Compound	Case	Method	Remark	Mg 2p3/2 CLS relative to the substrate component [eV]
clean MgO(100)	surface Mg atom (bonded to H and 5 O; level with the adsorbate-free surface's top heavy atom; one of 2 alike) beside intact adsorbed SiH3(NMe2), adsorption density 0.71 nm⁻²	HSE06 ΔSCF on r2SCAN+rVV10 geometries	its lab check passed, but had no case like this	0.58